{"compound": "tetragonal Al1 Au5 Mg1", "space_group": "P4/mmm", "method": "PET-OMat-S (machine-learned potential)", "lowest Γ-point phonon frequency excluding acoustic modes (imaginary reported as negative) [cm^-1]": 53.86}
{"compound": "γ-MoC", "space_group": "P6̄m2", "system": "+1% biaxial strain in the (0001) plane", "method": "DFT-LDA", "lowest Γ-point phonon frequency excluding acoustic modes (imaginary reported as negative) [cm^-1]": 551.8}